Simulation summary

- Mo3Al2C (space group P4132): DFT-PBEsol DOS near E_F (about ±0.4 eV) 0.664 states/eV per atom
- La2Rh4Ga3Al (space group P-4m2): DFT-r2SCAN DOS near E_F (about ±0.4 eV) 0.519 states/eV per atom
- HfZr4MoN6 (space group Pm), neutral Mo-on-Zr antisite (site 2 of 4), 24-atom cell: DFT-PBEsol DOS near E_F (about ±0.4 eV) 0.430 states/eV per atom
- AgAuZr6 (space group Pm-3): DFT-PBEsol DOS near E_F (about ±0.4 eV) 1.093 states/eV per atom
- SnGe3 (space group I-42d), neutral Ge vacancy (V_Ge) (next to 2 Ge and 2 Sn), 32-atom cell: DFT-HSE06 DOS near E_F (about ±0.4 eV) 0.156 states/eV per atom
- ZrTiMo2Si4 (space group Pmm2), Hf substituting for Zr, 1 in 4: BEEF-vdW DOS near E_F (about ±0.4 eV) 0.664 states/eV per atom
- Sn2Ti2TaSe10 (space group P3m1), neutral Se on the Sn site (Se_Sn) (site 2 of 2), 45-atom cell: rVV10 DOS near E_F (about ±0.4 eV) 0.392 states/eV per atom
- AlZn2Ba (space group R3m), neutral Zn vacancy (V_Zn) (site 1 of 2), 32-atom cell: DFT-PBEsol DOS near E_F (about ±0.4 eV) 0.658 states/eV per atom